Computed values

Within PBEsol, ordered ZnS₀.₂Te₀.₈ (space group R3m) is found to have a calculated lowest direct bandgap of 0.494 eV.

AgCl (space group P6₃mc) was studied in PBE, where its direction-averaged hole mass mh (harmonic mean) equals 0.903 m_0.

PtNi₃Ge₄ (space group Pm) (+1% biaxial (100) strain at constant perpendicular cell length) was studied in PW91, where its density of states within about 0.2 eV of the Fermi energy equals 0.376 states/eV per atom.

Hf₃Ta₅Si₈ (space group Pm) was studied in SCAN (remark: doubtful: it includes the strain energy of another functional's geometry), where its formation energy from the elements equals -0.49 eV per atom.

Within PBE, K₂MoO₄ (space group Fd3̄m) (remark: doubtful) is found to have a conduction-band effective mass of 4.36 m_0.

Cu2AlGaO4 (space group P-3m1) was studied in PBEsol, where its formation energy from the elements equals -1.77 eV per atom.

ordered CoGe₀.₂₅Si₀.₇₅ (space group R3) was studied in revTPSS, where its volume equals 10.9 Å³/atom.

Within r²SCAN, cubic perovskite YAlO₃ (space group Pm3̄m) is found to have a formation energy from the elements of -3.53 eV per atom. As measured, YAlO3 (perovskite, Pnma) has a formation enthalpy of -1813.4 kJ/mol (298 K).